Simulation summary

We ran optB88-vdW//rev-vdW-DF2 on Mo2N (I41/amd, no. 141) (remark: not checked against measurements; has imaginary modes) and found that its harmonic-phonon reaction enthalpy for formation from solid Mo and N2 gas (298 K, 1 bar) is -0.377 eV per atom.
We ran rev-vdW-DF2 on the band of the O-H stretch of hydrogen-bonded OH bonded to Si (the lower in wavenumber of 2 such; one mode per cell) at the reacting site after the step O-SiH3* + H2O → O-SiH2(OH)* + H2 (earlier: SiH3(NiPr2) binds at O-H and loses NiPr2 as HNiPr2) on low-cristobalite SiO2(101) (single-silanol coverage: 4.9 nm⁻²) (A_cell = 1.6 nm²) (remark: not checked against measurements; the product may have lower forms) and found that its infrared intensity I⊥ (per cell, field perpendicular to the surface plane) is 130 km/mol.
We ran DD-PBE0 on HSE06 geometries on an O(i) center in 4H-SiC (4H polytype, charge +1, spin 1/2, about Cs symmetry, nucleus: C with 4 Si at 1.85 to 1.90 Å, 2.78 Å from the atom with the most spin, mean of 2 alike) and found that its isotropic HFCC for ¹³C is 18.7 MHz, its b(¹³C) (where A∥ = a + 2b) is 3.59 MHz and its integrated spin magnetization in the atom's Voronoi volume is 0.032 electrons.
When vacancy-compensated Be-doped wurtzite Al0.67Sc0.33N (Be on 12.5% of cation sites, vacancies on 4.17% of N sites) (stress-free, Al26Sc16Be6N46 SQS supercell, one configuration, monodomain) is calculated with r2SCAN+rVV10 (remark: this method missed its lab check), the piezoelectric charge coefficient (d33) is 29.1 pm/V, the piezoelectric charge coefficient (d31) is -9.8 pm/V, the piezoelectric charge coefficient (d15) is -1.6 pm/V and the effective d33,f of a film clamped by its substrate, along c is 15.76 pm/V.
We ran LAK ΔSCF on r2SCAN geometries on an O atom (of a hydroxyl; neighbours In at 2.19 Å (which has 5 O), In at 2.24 Å (6 O), In at 2.32 Å (3 O); H at 1.008 Å; 1.01 Å from the defect) at interstitial H (charge -1; as a hydroxyl; nearest metals In at 2.4 Å, In at 2.6 Å, In at 2.6 Å, In at 2.9 Å and In at 3.0 Å) in amorphous In-Zn oxide (In:Zn = 5:1) (remark: a learned potential made the glass; it may ionize in a larger cell; metals trap two of the electrons, and in HSE06 such forms are almost never as stable as charge +1; includes a lasting rearrangement of the glass; without the cell's charged background, about 0.2 eV higher per unit of positive charge) and found that its O 1s XPS binding energy shift vs. the mean over O atoms in the defect-free film is 1.52 eV.
We ran ωB97M-V//r2SCAN+rVV10 on PH3/hydroxylated bixbyite In2O3(111), bridging OH density 3.4 nm⁻² (molecularly adsorbed at 0.56 per nm²) (remark: not checked against measurements) and found that its adsorption energy E_ads (negative = exothermic) is -0.58 eV.
We ran ωB97X-D3(BJ) on the reactant complex of the gas-phase reaction MoH2Cp2 + Si(OH)(NH2)3 → MoH2(OSi(NH2)3)Cp + CpH (singlet; second reactant: a molecular model of a silanol on nitride; surface modeled: silicon nitride) and found that its distance between the Mo and C atoms whose bond is broken in the reaction is 2.23 Å, its bond order (Mayer) of the Mo–C bond broken on going from reactants to products is 2.46, its distance between the H and O atoms whose bond is broken in the reaction is 0.97 Å, its bond order (Mayer) of the H–O bond broken on going from reactants to products is 0.87, its Mo–O separation for the bond created by the reaction is 3.67 Å and its Mayer bond index of the Mo-O bond that the reaction creates is 0.00.
When the reaction SiMe3(NMe2) → C5H14NSi* + H* (by C-H scission; SiMe3(NMe2) = (dimethylamino)trimethylsilane) on disordered RuO2 layer on Ru(0001), with 3.8 OH per nm² (a model of ruthenium's native oxide) (1.57 nm² cell) is calculated with RPBE//r2SCAN+rVV10 (remark: r2SCAN+rVV10 missed its lab check on barriers; its electronic state is in doubt; one patch of a glass that a learned potential made), the ETS − E(separated reactants) is 0.89 eV.
When SiI4 on the hydroxylated (-111) facet of monoclinic-phase HfO2 bearing both terminal (2.3 nm⁻²) and bridging (2.3 nm⁻²) OH (molecularly adsorbed at 0.76 per nm²) is calculated with r2SCAN+rVV10 (remark: partly dissociated, with a bond stretched by over 18%; at best metastable, as a reacted form is lower in r2SCAN+rVV10), the total Bader charge summed over the adsorbate atoms, net of nuclear charge is 0.19 e and the vacuum energy level shift on adsorption is 0.43 eV.
We ran rev-vdW-DF2//r2SCAN+rVV10 on the reaction C11H19O2* + H2O → Hthd + OH* at a full inhibitor layer of 2,2,6,6-tetramethyl-3,5-heptanedione (enol) (bound by Hthd → C11H19O2* + ½ H2; 1.3 per nm²) on clean (111) surface of copper (slab cell with a surface area of 1.48 nm²) (remark: r2SCAN+rVV10 missed its lab check on layers' densities and losses) and found that its ETS − E(separated reactants) is -0.34 eV, its E(adsorbed products) − E(separated reactants) is -0.37 eV, its reaction energy to the fully separated products, referenced to the separated reactants is 0.37 eV and its energy of desorption of the volatile product is 0.74 eV.
We ran rev-vdW-DF2 on the reaction Rh(PF3)* → Rh* + PF3* on Rh(111) (remark: this method puts whole depositions too far uphill) and found that its reaction energy with each species adsorbed separately is -0.08 eV.
When polar orthorhombic HfO2 (space group 29) with cation-site Ni at 3.12% and compensating O vacancies on 1.56% of the O sublattice (at zero stress, single quasirandom Hf31NiO63 supercell without domain walls, tensor axes: 1 long axis, 3 along P (P = 0 in fluorite)) is calculated with r2SCAN+rVV10, the clamped-ion piezoelectric stress constant e33 is 0.58 C m⁻², the internal-strain contribution to the piezoelectric constant e33 is -1.85 C m⁻² and the clamped-ion elastic constant C33 is 446 GPa.